Simulation summary

Compound	Space group	System	Theory	Workfunction [eV]
CaY2Au2CuIn3	Amm2	(110) surface, 3.6 Å film	LDA	2.93